monoclinic K3InH2F4 in C2/m, #12 | HSE06 | theoretical band gap: 6.54 eV
rhombohedral Ti7Mo6 in R-3m, #166, using the Ti7Cr6 cell parameters | PBEsol | theoretical band gap: 0.00 eV